Calculated properties

formula	space group	system	method	result
potassium copper gold bromide K₂CuAuBr₆	I4/m	non-spin-polarized	r2SCAN+rVV10	formation energy from the elements -0.98 eV atom⁻¹
potassium metaantimonate	Fd-3m	-	HSE06 hybrid DFT	calculated min. direct gap 3.50 eV; volumetric mass density 4.83 g/cc; E_compound − E_competing phases 25 meV/atom
PON	I212121	-	GGA-PBE	net magnetization 0.00 μ_B/atom
ScMgB	P63/mmc	no spin	r2SCAN meta-GGA	shear modulus of elasticity 44 GPa; Young's modulus E 111 GPa
Bi₂Sn₂Se₂S₃	P-3m1	-	G0W0@r2SCAN	calculated E_g,dir − E_g (G0W0, no excitonic effects) 0.00 eV
Sc2Hf5O13	P1	compare: mixture	GGA-PBEsol	V_0 (PBEsol) 11.17 A^3/atom; PBEsol formation energy -3.556 eV atom⁻¹
iron(III) tantalate	I4₁md	-	r2SCAN+rVV10	net magnetization 0.00 μ_B/atom
ZnGaAsTe	Cc	-	r2SCAN+rVV10	V/N 25.3 A^3/atom